Ba3Ag2Sn2 (C2/m), (010) surface, 12.4 Å film by AM05 → workfunction 1.8 eV
Zr2HfN(010) (Immm, #71), 8.8 Å film by r²SCAN → workfunction 3.4 eV
Zr2AsN, (110)-cut slab, about 8 Å thick ({100} on the underlying cubic axes), with C for the outermost As by GGA-PBEsol → workfunction 3.0 eV
HfPdCu (P4/mmm), (110) surface, 4.7 Å film by vdW-DF-C09 → workfunction 4.1 eV
Rh4Ru(001) (I4/m, #87), 5.7 Å film by mBEEF → workfunction 4.9 eV
NiAs-type NbS(10-10), 16.9 Å film by LDA → workfunction 4.5 eV
AgGeSiP3(010) (Cm, #8), 5.6 Å film by GGA-PBEsol → workfunction 5.2 eV
Ni4Pd(100) (C2/m, #12), 3.6 Å film by LDA → workfunction 4.9 eV